DFT-r2SCAN gives Y$_4$MgIn$_2$ (#166) a states at the Fermi level of 0.48 per eV per atom.
DFT-r2SCAN predicts that Mg$_2$Pd$_3$Zn$_3$ (#47) has a states at the Fermi level of 0.32 per eV per atom.
DFT-r2SCAN gives ScCu$_4$Zn$_2$ (#139) a states at the Fermi level of 0.50 per eV per atom.
DFT-r2SCAN gives Y$_2$Co$_3$Ge$_5$ (#72) a states at the Fermi level of 0.47 per eV per atom.
DFT-r2SCAN predicts that Ba2AuSn (P21/m) has a states at the Fermi level of 0.60 per eV per atom.
DFT-r2SCAN gives Ir2FeGa (Fm-3m) a states at the Fermi level of 0.52 per eV per atom.
DFT-r2SCAN predicts that Rh$_2$ZnAl (#123) has a states at the Fermi level of 0.26 per eV per atom.
DFT-r2SCAN gives Sc6SnSe4 (Cmcm) a states at the Fermi level of 0.64 per eV per atom.
DFT-r2SCAN predicts that Hf4BC2 (Cmcm) has a states at the Fermi level of 0.42 per eV per atom.
r2SCAN+rVV10 predicts that La$_4$PSe$_3$ (#139) has a states at the Fermi level of 0.48 per eV per atom.
DFT-r2SCAN predicts that Ti$_7$Zn$_2$In$_3$ (#69) has a states at the Fermi level of 0.54 per eV per atom.
DFT-r2SCAN gives La$_2$AgIn$_7$ (#99) a states at the Fermi level of 0.28 per eV per atom.
DFT-r2SCAN gives HgCd4O5 (C2/m) a states at the Fermi level of 0.052 per eV per atom.
DFT-r2SCAN gives Ca$_3$PtCu$_3$ (#12) a states at the Fermi level of 0.32 per eV per atom.
DFT-r2SCAN gives Y3Co2Si7 (Amm2) a states at the Fermi level of 0.46 per eV per atom.
r2SCAN+U+rVV10 predicts that CuNiF2 (R-3m) has a states at the Fermi level of 0.086 per eV per atom.
DFT-r2SCAN gives Pt2Zn3 (C2/m) a states at the Fermi level of 0.31 per eV per atom.
DFT-r2SCAN predicts that CaPd$_5$Sn (#123) has a states at the Fermi level of 0.29 per eV per atom.
DFT-r2SCAN gives Cs$_3$Rh$_2$O$_6$ (#148) a states at the Fermi level of 0.11 per eV per atom.
DFT-r2SCAN gives Ca7Ag2Au2 (Imm2) a states at the Fermi level of 0.67 per eV per atom.
DFT-r2SCAN gives YPdZn (#62) a states at the Fermi level of 0.47 per eV per atom.
DFT-r2SCAN predicts that CrCoIr$_2$ (#38) has a states at the Fermi level of 0.78 per eV per atom.
r2SCAN+rVV10 predicts that Sc$_4$GeTe$_4$ (#12) has a states at the Fermi level of 0.090 per eV per atom.
DFT-r2SCAN predicts that ScNiRhSi3 (I4/mmm) has a states at the Fermi level of 0.34 per eV per atom.
DFT-r2SCAN predicts that La$_3$Pt$_2$Cu$_2$Ge$_4$ (#71) has a states at the Fermi level of 0.66 per eV per atom.
DFT-r2SCAN predicts that Y4IrPd3 (P4/mmm) has a states at the Fermi level of 0.55 per eV per atom.
DFT-r2SCAN predicts that MnTi$_2$S$_4$ (#160) has a states at the Fermi level of 0.27 per eV per atom.
DFT-r2SCAN gives Sc$_4$In$_2$CN (#164) a states at the Fermi level of 0.43 per eV per atom.
DFT-r2SCAN gives PdZn$_2$ (#15) a states at the Fermi level of 0.25 per eV per atom.
DFT-r2SCAN predicts that YNiGa2Al4 (P4/mmm) has a states at the Fermi level of 0.18 per eV per atom.
DFT-r2SCAN predicts that MnAu3 (P4/mmm) has a states at the Fermi level of 0.33 per eV per atom.
DFT-r2SCAN predicts that Y2MgAg2 (P4/mbm) has a states at the Fermi level of 1.08 per eV per atom.